With r2SCAN ΔSCF on r2SCAN+rVV10 geometries, we obtain for an N atom (in C6H19N2Si, which has no bond to the surface; bonded to H, 2 C and Si; donating an H bond to O) of reacted SiMe2(NMe2)2 (turned into C6H19N2Si (with H from the slab, with no bond to the surface)) on O-terminated TiN(111) (1 ML of O on the sites of the next N layer, with H on one third of the O atoms) (adsorbed at an areal density of 1.08/nm²) (remark: not checked against measurements; an idealized termination; other products may be lower) an initial-state part of the N 1s shift (relative to N bonded to 2 C and Si in gaseous SiMe2(NMe2)2, after adding the adsorbate-free surface's work function) of 3.31 eV.